Formula; Symmetry; Functional; Elastic constant (C11) [GPa]; Elastic constant (C12) [GPa]; Elastic constant (C13) [GPa]; Elastic constant (C22) [GPa]; Elastic constant (C23) [GPa]; Elastic constant (C33) [GPa]
Ca2Au3Zn; Cm; r²SCAN; 91.4; 67.0; 53.0; 115; 61.4; 94.8